First-principles data

LaPrBr5 (space group P21/m) was studied in HSE06 (remark: 4f levels left out), where its calculated minimum direct band gap equals 1.07 eV.
K2BiF8 (space group C2/m) was studied in r2SCAN, where its average partial charge on potassium by Bader partitioning equals 0.92 e, its average partial charge on bismuth by Bader partitioning equals 3.03 e and its average partial charge on fluorine by Bader partitioning equals -0.61 e.
Within r2SCAN, ZrNbMoIr (space group F-43m) is found to have a reflectance at 450 nm of 65 %, a reflectance at 550 nm of 63 %, a reflectance at 633 nm of 57 % and a reflectance at 650 nm of 57 %.
Within r²SCAN+rVV10 shifted to the HSE06 gap, RaSe2 (space group C2/c) is found to have a n(589 nm, E ⊥ ab) of 2.22, a refractive index nb at 589 nm of 2.70 and a refractive index for 589 nm light polarised parallel to the a-axis of 3.66.
YbAsS (space group Pnma) was studied in r2SCAN, where its plasma frequency ωp equals 0.95 eV, its r.m.s. Fermi speed equals 0.69 ×10⁵ m/s, its ρ0λ product equals 48.6 ×10⁻¹⁶ Ω m², its lowest free-carrier plasma energy equals 0.28 eV, its maximum Drude plasma frequency equals 1.39 eV and its ρ × λ (best axis) equals 26.4 ×10⁻¹⁶ Ω m².
Zr3Pt12Ga (space group P4/mmm) was studied in r2SCAN, where its imaginary part of the interband dielectric function at 0.5 eV equals 22, its imaginary part of the interband dielectric function at 0.75 eV equals 22, its imaginary part of the interband dielectric function at 1 eV equals 17, its imaginary part of the interband dielectric function at 1.25 eV equals 23, its imaginary part of the interband dielectric function at 1.5 eV equals 33 and its imaginary part of the interband dielectric function at 2 eV equals 36.
C8H12CaN2O8 (space group P21/c) was studied in r²SCAN+rVV10, where its electron effective mass along [010] equals 2.2 m_0 and its electron m* (∥ a) equals 3.0 m_0.
Within r²SCAN+rVV10 shifted to the HSE06 gap, C14H4S12 (space group P-1) is found to have a 589 nm refractive index along an indicatrix axis inclined at 52° to a of 1.87, a real part of the refractive index at 589 nm with the electric field 28° off the b axis of 2.55 and a RI at 589 nm (35° from the c axis) of 2.64.